MACE-MPA-0 (machine-learned potential) run on Hg2Cd3Se4Te (space group #44) finished: formation energy = -0.44 eV/atom
PET-OMat-S (machine-learned potential) run on dinickel silicide (Ni2Si) (space group #225) finished: formation energy = -0.40 eV/atom [experiment: Ni2Si (anti-PbCl2 type, low-temperature form, Pnma): formation enthalpy = -132 kJ/mol (298 K)]
r²SCAN run on FeCo2PtNi4 (space group Pmmm) finished: formation energy = -0.09 eV/atom
HSE06 run on AuAgCu6In4 (space group #156) (remark: doubtful: it includes the strain energy of another functional's geometry) finished: formation energy = -0.02 eV/atom
r²SCAN run on CuGaCl4 (space group #82) finished: formation energy = -1.10 eV/atom
r2SCAN+rVV10 run on BaMoO4 (space group I41/amd) finished: formation energy = -2.78 eV/atom [experiment: BaMoO4 (I41/a): formation enthalpy = -373.8 kcal/mol (298 K)]
PET-OMat-S (machine-learned potential) run on Sc8Ru2ZnCu (space group I4/mmm) finished: formation energy = -0.30 eV/atom
r²SCAN run on Mg2Cd3S4Se (space group #44) finished: formation energy = -1.11 eV/atom
HSE06 run on BaSn (space group #166) (remark: doubtful: it includes the strain energy of another functional's geometry) finished: formation energy = -0.34 eV/atom
LAK run on MgMoIr2 (space group #123) (remark: doubtful: it includes the strain energy of another functional's geometry) finished: formation energy = -0.41 eV/atom
mBEEF run on Hf2Cu2SnSiAs2 (space group #115) finished: formation energy = -0.44 eV/atom
MACE-MPA-0 (machine-learned potential) run on Ca3Au2Hg2Sb4 (space group #164) finished: formation energy = -0.58 eV/atom
HSE06 run on FeCoAl (space group #107) (remark: doubtful: it includes the strain energy of another functional's geometry) finished: formation energy = -0.26 eV/atom
PBEsol run on CdSnCl6 (space group R-3) finished: formation energy = -0.99 eV/atom
HSE06 run on SnAu2GeP4 (space group #121) (remark: doubtful: it includes the strain energy of another functional's geometry) finished: formation energy = 0.04 eV/atom
rSCAN run on ordered ZnS0.6Se0.4 (space group #8) (remark: doubtful: it includes the strain energy of another functional's geometry) finished: formation energy = -0.92 eV/atom